DFT results

With r²SCAN, we obtain for Zr2SnO6 (No. 149) a density of 5.88 g/cm³ and a cohesive energy of 6.48 eV/atom.
With r²SCAN, we obtain for Ni4Be3Si (No. 229) an energy of formation of -0.5 eV per atom.
Calculations on ScH (No. 164) with phonons alone in PBEsol, at 300 K yield a mean free path of electrons at 300 K of 6.8 nm.
Calculations on K2PaNbO6 (No. 225) with r2SCAN+rVV10 yield a volume of 14 Å³ per atom.
Calculations on CuSnSbSe3 (No. 31) with r²SCAN yield a theoretical Kane energy of the transition across the least direct gap of 0.00 eV.
Calculations on RbMoB3O8 (P1) with HSE yield a theoretical least direct gap of 4.08 eV.
With r2SCAN+rVV10, we obtain for BaHg2Tl7 (P4/mmm) a theoretical band gap of 0.0 eV.
Calculations on TaNb (Cmme) with anisotropic Eliashberg theory in PBEsol yield a superconducting temperature by anisotropic Eliashberg theory of 11.3 K.
With r2SCAN+rVV10, we obtain for ZrTe2Br2 (No. 12) a hole mass in the heaviest direction of 15.82 mₑ, a holes' distance to the next band at their edge of 0.81 eV, an electrons' least distance to the next band, among the states near their edge of 0.53 eV, a holes' least distance to the next band, among the states near their edge of 0.59 eV, a mean mass of the heavier carrier of 0.92 mₑ and a contrast between the electrons' and the holes' directions of 24.8.
Calculations on LaBi3O4S2 (No. 12) with HSE yield a theoretical least direct gap of 2.40 eV.
Calculations on Bi4Re2O13 (No. 7) with r2SCAN+rVV10 yield a theoretical least direct gap of 3.26 eV.
With r²SCAN, we obtain for Ba2YbPt2 (No. 71) an energy of formation of -0.8 eV per atom.
With r2SCAN+U, we obtain for LiNi2MnO4 (No. 65) a theoretical band gap of 1.1 eV.
With r2SCAN+rVV10, we obtain for K3TcO2(CN)4 (No. 2) a density of 2.25 g/cm³ and a cohesive energy of 5.24 eV/atom.
Calculations on Ti2MoB4 (Imm2) with r²SCAN yield a density of 5.86 g/cm³, an energy above competing phases of 13 meV/atom, a cohesive energy of 6.62 eV/atom and a states at Fermi level of 0.09 per eV per atom.
Calculations on Sr2AgO3 (No. 71) with r2SCAN+rVV10 yield a least plasma energy over polarisations of 0.16 eV, a share of sunlight that a flat surface absorbs of 67 %, a plasmonic quality −ε1/ε2 at 633 nm of 0.00 and a reflectance at 633 nm of 38 %.